Computed values

VNb4 [No. 166], in the VMo4 lattice by vdW-DF → electronic density of states near the Fermi level (within about 0.2 eV) 1.484 states/eV per atom
Ni2Cu2Al [No. 139], (001) biaxial strain, ε = +2% by DFT-HSE06 (remark: doubtful: it relaxed to a cell whose proportions differ from the given one's by over 8%) → mean atomic volume 11.6 Å³/atom
TaW2Ga [No. 123], in the TaV2Ga lattice by DFT-PBEsol → phonon-limited in-plane resistivity ρ_ab at 300 K 33.49 μΩ·cm, c-axis ρ_e-ph at 300 K 13.93 μΩ·cm, dimensionless electron–phonon coupling λ_el-ph 0.505, electron mean free path at 300 K 4.668 nm
Zr5Ru3 [P4/mmm], -2.25% uniaxial strain along [110] by DFT (LDA) → mean atomic volume 17.6 Å³/atom
Ti2RuAl [Immm] by DFT-HSE06 (remark: without LO-TO splitting) → top zone-centre optical mode 329 cm⁻¹
AgIn2PSe2 [No. 119], (001) biaxial strain, ε = +1% by optPBE-vdW → mean atomic volume 28.7 Å³/atom
MgZn7S6O2 [No. 156] by SevenNet-l3i5 (machine-learned potential) → mean atomic volume 18.2 Å³/atom
ZnZrN2 [I-42d] by DD-r²SCANH → theoretical electronic band gap 3.28 eV
Co4Ir2Ni3 [No. 12] by PET-OMat-S (machine-learned potential) → mean atomic volume 11.7 Å³/atom
Ta4C3Si [Pmm2] by TPSS → formation energy from the elements -0.12 eV/atom
Ga2GeSe [No. 122] by DFT-r2SCAN → density 5.086 g/cm³, ⟨d_NN⟩ 2.456 Å, lattice constant a 5.729 Å, length of lattice vector c 11.58 Å, Ge–neighbour distance averaged over the 4 closest atoms 2.420 Å
AgHg2AlTe4 [No. 121] by PET-OMat-S (machine-learned potential) → mean atomic volume 34.1 Å³/atom
1T-PdS2 [No. 164] by HSE06+D3(BJ) → electronic density of states near the Fermi level (within about 0.4 eV) 0.213 states/eV per atom
TiV4Mo3 [No. 123] by DFT-PBEsol → electronic density of states near the Fermi level (within about 0.2 eV) 1.285 states/eV per atom, polycrystalline shear modulus in the Voigt-Reuss-Hill approximation 25.26 GPa, Hill-averaged Young's modulus 72.90 GPa, C11 267.7 GPa, C12 221.5 GPa, C13 157.2 GPa
SrPt2Al [No. 166] by r²SCAN+SOC → theoretical electronic band gap 0.00 eV
Mg4LaZn3 [No. 123] by DFT-PBEsol (remark: without LO-TO splitting) → top zone-centre optical mode 263 cm⁻¹